Computed values

RPBE//rev-vdW-DF2 predicts that the reaction RuF* → Ru* + F* on Ru(0001) precovered with 7.9 SiF per nm² (1.02 nm² cell) (remark: the layer has a lower arrangement that the search missed; the barrier may be too high, as the path starts above the reactants' lowest state; counts from the reactant's rearranged layer; the top may be too high, as its layer is in a higher form than the reactant's; the search may have missed a lower arrangement of the layer; a lower path, on which other bonds change too, may exist) has a reverse barrier referenced to the products adsorbed separately of 1.94 eV and a ΔΔE_TS (covered − clean, each vs. gas phase) of 1.27 eV.
optB88-vdW//rev-vdW-DF2 predicts that the elementary step CH3OH* → CH3* + OH* on Mo(110) at an F precoverage of 10.7 nm⁻² (1.12 nm² cell) (remark: the same calculation in rev-vdW-DF2 missed its lab check on clean surfaces' barriers; the layer has a lower arrangement that the search missed; counts from the reactant's rearranged layer; the top may be too high, as its layer is in a higher form than the reactant's) has a reverse barrier referenced to the products adsorbed separately of 2.48 eV and a ΔΔE_TS (covered − clean, each vs. gas phase) of -0.04 eV.
rev-vdW-DF2 gives the reaction ScCl* → Sc* + Cl* on Al/Sc-terminated Al3Sc(111) precovered with 12.1 N per nm² (1.16 nm² cell) (remark: this method missed its lab check on clean surfaces' barriers; the surface itself rearranges; the layer rearranges into a higher form than its reference, and a lower one may exist; the layer rearranges into a lower form than its reference; the layer has a lower arrangement that the search missed; the barrier may be too high, as the path starts above the reactants' lowest state; may include a further rebuilding of the surface) a reverse barrier referenced to the products adsorbed separately of 0.82 eV.
optB88-vdW//rev-vdW-DF2 predicts that MoO2Cl2(ads) → MoO2Cl(ads) + Cl(ads) on MoSi2(112) (tetragonal, Si termination, O precoverage 12.1 nm⁻²) (1.24 nm² cell) (remark: the same calculation in rev-vdW-DF2 missed its lab check on clean surfaces' barriers; the surface itself rearranges; the layer rearranges into a higher form than its reference, and a lower one may exist; the layer has a lower arrangement that the search missed; the saddle has no imaginary mode on a rigid slab; may include a further rebuilding of the surface; DFT didn't follow the whole path) has a reverse barrier referenced to the products adsorbed separately of 2.01 eV.
RPBE//rev-vdW-DF2 predicts that the reaction SiH4* → SiH3* + H* on Ni/Si-terminated NiSi(111) precovered with 1.9 acac per nm² (1.54 nm² cell, acac: acetylacetonate) has a reverse barrier referenced to the products adsorbed separately of 1.33 eV and a transition-state energy referenced to the vapour-phase reactant of 0.57 eV.
RPBE//rev-vdW-DF2 gives the dissociation of adsorbed HCOOH into adsorbed HCOO and H on Rh(111) with 1.9 preadsorbed Cp ligands per nm² (1.57 nm² cell) a reverse barrier referenced to the products adsorbed separately of 0.85 eV.
RPBE//rev-vdW-DF2 gives H2_ad → 2 H_ad on Ir(111) with a preadsorbed Si layer of 16.5 atoms nm⁻² (1.03 nm² cell) (remark: the layer has a lower arrangement that the search missed; the layer is metastable) a reverse barrier referenced to the products adsorbed separately of 1.85 eV and a transition-state energy referenced to the vapour-phase reactant of 0.77 eV.
r²SCAN+rVV10//rev-vdW-DF2 gives the reaction Ni(acac)* → Ni* + acac* on Al/Ni-terminated NiAl(110) precovered with 6.4 O per nm² (0.94 nm² cell, acac: acetylacetonate) (remark: the same calculation in rev-vdW-DF2 missed its lab check on clean surfaces' barriers; the saddle has no imaginary mode on a rigid slab; the search may have missed a lower arrangement of the layer) a reverse barrier referenced to the products adsorbed separately of 0.37 eV and a ΔΔE_TS (covered − clean, each vs. gas phase) of -0.39 eV.